Simulation summary

Compound  System  Functional  Remark  Result
amorphous oxide with a metal composition of In:Ga:Zn = 1:4:1  17 O atoms (those within 4 Å of the defect) at an O vacancy holding two H (charge 0; as two H on metals; the missing O was bonded to 3 Ga; nearest metals Ga at 1.8 Å, Ga at 2.0 Å, Ga at 2.4 Å, Ga at 2.8 Å and Zn at 3.2 Å)  r2SCAN  not checked against measurements; a learned potential made the glass  mean initial-state chemical shift in O 1s binding energy with respect to the same sites in the defect-free host -0.06 eV
amorphous InGaZnO₄  17 O atoms (those within 4 Å of the defect) at an O vacancy holding two H (charge 0; as two H on metals; the missing O was bonded to 3 In and 1 Zn; nearest metals In at 2.1 Å, In at 2.3 Å, Zn at 2.3 Å, In at 2.4 Å and Zn at 2.9 Å)  r2SCAN  not checked against measurements; a learned potential made the glass; includes a lasting rearrangement of the glass  mean initial-state chemical shift in O 1s binding energy with respect to the same sites in the defect-free host 0.05 eV
amorphous Ga₂O₃  15 non-hydroxyl O atoms (those within 4 Å of the defect) at interstitial H (charge -1; as a hydroxyl; nearest metals Ga at 2.4 Å, Ga at 2.7 Å, Ga at 2.8 Å, Ga at 2.9 Å and Ga at 3.1 Å)  r2SCAN  not checked against measurements; a learned potential made the glass; metals trap two of the electrons, and in HSE06 such forms are almost never as stable as charge +1; without the cell's charged background, about 0.2 eV higher per unit of positive charge  mean initial-state chemical shift in O 1s binding energy with respect to the same sites in the defect-free host 0.03 eV
Al₂O₃ on the cation-terminated In₀.₅Ga₀.₅As(001) surface  model's 5 O atoms bonded to two Al and one Ga in the amorphous Al2O3 in a stack  PBEsol on HSE06 geometries  atoms' shifts narrowly missed their lab check; one small model of the interface; the alloy is an ordered stand-in  mean O 1s chemical shift (initial state) from the average binding energy in the bulk-like region of the amorphous Al₂O₃ 0.67 eV; initial-state O 1s XPS shift (minimum, referenced to the average peak position inside the amorphous Al₂O₃ film) 0.39 eV; highest initial-state O 1s CLS from the average line in the interior of the amorphous Al₂O₃ 1.14 eV
amorphous oxide with a metal composition of In:Ga:Zn = 3:1:2  14 O atoms (those within 4 Å of the defect) at an O vacancy holding one H (charge +1; as H on metal; the missing O was bonded to 1 In and 3 Zn; nearest metals Zn at 2.0 Å, In at 2.1 Å, Zn at 2.4 Å, Zn at 2.5 Å and Zn at 3.4 Å)  r2SCAN  not checked against measurements; a learned potential made the glass; without the cell's charged background, about 0.2 eV higher per unit of positive charge  mean initial-state chemical shift in O 1s binding energy with respect to the same sites in the defect-free host 0.16 eV
amorphous Ga-Zn oxide (Ga:Zn = 1:2)  10 O atoms (those within 4 Å of the defect) at an O vacancy (charge 0; the missing O was bonded to 1 Ga and 3 Zn; nearest metals Zn at 1.5 Å, Ga at 1.7 Å, Zn at 2.0 Å, Zn at 3.1 Å and Zn at 3.2 Å)  r2SCAN  not checked against measurements; a learned potential made the glass  mean initial-state chemical shift in O 1s binding energy with respect to the same sites in the defect-free host -0.14 eV
amorphous oxide with a metal composition of In:Ga:Zn = 1:3:2  12 non-hydroxyl O atoms (those within 4 Å of the defect) at interstitial H (charge -1; as a hydroxyl; nearest metals Ga at 2.4 Å, In at 2.7 Å, In at 2.8 Å, Ga at 3.1 Å and Zn at 3.4 Å)  r2SCAN  not checked against measurements; a learned potential made the glass; metals trap two of the electrons, and in HSE06 such forms are almost never as stable as charge +1; without the cell's charged background, about 0.2 eV higher per unit of positive charge  mean initial-state chemical shift in O 1s binding energy with respect to the same sites in the defect-free host -0.01 eV
amorphous oxide with a metal composition of In:Ga:Zn = 1:1:4  11 non-hydroxyl O atoms (those within 4 Å of the defect) at interstitial H (charge -1; as a hydroxyl; nearest metals Zn at 2.4 Å, Zn at 2.4 Å, Ga at 3.1 Å, In at 3.4 Å and Ga at 3.4 Å)  r2SCAN  not checked against measurements; a learned potential made the glass; metals trap two of the electrons, and in HSE06 such forms are almost never as stable as charge +1; without the cell's charged background, about 0.2 eV higher per unit of positive charge  mean initial-state chemical shift in O 1s binding energy with respect to the same sites in the defect-free host -0.03 eV
amorphous oxide with a metal composition of In:Ga:Zn = 4:1:1  12 O atoms (those within 4 Å of the defect) at interstitial H (charge -1; as H on metal; nearest metals Zn at 1.8 Å, In at 1.8 Å, In at 2.8 Å, Ga at 2.9 Å and In at 3.0 Å)  r2SCAN  not checked against measurements; a learned potential made the glass; usually not the lowest form at this charge; without the cell's charged background, about 0.2 eV higher per unit of positive charge  mean initial-state chemical shift in O 1s binding energy with respect to the same sites in the defect-free host -0.09 eV
a-HfO₂ on a-InGaZn₄O₇  model's 11 O atoms bonded to two Hf and one Zn in the amorphous HfO2 in a stack  PBEsol on HSE06 geometries  atoms' shifts narrowly missed their lab check; one small model of the interface; includes this model's interface dipole  mean O 1s chemical shift (initial state) from the average binding energy in the bulk-like region of the amorphous InGaZn₄O₇ -0.84 eV; initial-state O 1s XPS shift (minimum, referenced to the average peak position inside the amorphous InGaZn₄O₇ film) -1.52 eV; highest initial-state O 1s CLS from the average line in the interior of the amorphous InGaZn₄O₇ -0.47 eV
amorphous oxide with a metal composition of In:Ga:Zn = 10:1:1  11 O atoms (those within 4 Å of the defect) at an O vacancy (charge 0; the missing O was bonded to 3 In; nearest metals In at 1.3 Å, In at 1.9 Å, In at 2.5 Å, In at 3.6 Å and In at 3.6 Å)  r2SCAN  not checked against measurements; a learned potential made the glass; includes a lasting rearrangement of the glass  mean initial-state chemical shift in O 1s binding energy with respect to the same sites in the defect-free host 0.08 eV
amorphous oxide with a metal composition of In:Ga:Zn = 4:2:3  11 non-hydroxyl O atoms (those within 4 Å of the defect) at interstitial H (charge -1; as a hydroxyl; nearest metals Zn at 2.3 Å, Ga at 2.3 Å, Zn at 2.6 Å, Zn at 2.7 Å and In at 2.7 Å)  r2SCAN  not checked against measurements; a learned potential made the glass; metals trap two of the electrons, and in HSE06 such forms are almost never as stable as charge +1; without the cell's charged background, about 0.2 eV higher per unit of positive charge  mean initial-state chemical shift in O 1s binding energy with respect to the same sites in the defect-free host -0.16 eV